Computed values

Compound; Case; Theory; Result
post-reaction complex of the ligand exchange MoO2F2 + BCl3 → MoO2ClF + BCl2F in the gas phase; multiplicity = 1; ωB97X-D3(BJ); "Mo-F distance (bond that the reaction breaks) 3.39 Å; Mo-F Mayer bond order (bond that the reaction breaks) 0.00; B-Cl distance (bond that the reaction breaks) 3.31 Å; B-Cl Mayer bond order (bond that the reaction breaks) 0.02; Mo-Cl distance (bond that the reaction forms) 2.25 Å; Mo-Cl Mayer bond order (bond that the reaction forms) 0.98"
transition state of the gas-phase protolysis MoO2F2 + (CH3)2NNH2 → MoO2(CH3N(CH3)NH)F + HF; via the spin-singlet route; ωB97X-D3(BJ); "Mo-F distance (breaking bond) 2.35 Å; Mo-F Mayer bond order (breaking bond) 0.30; H-N distance (breaking bond) 1.28 Å; H-N Mayer bond order (breaking bond) 0.42; Mo-N distance (forming bond) 2.08 Å; Mo-N Mayer bond order (forming bond) 0.87"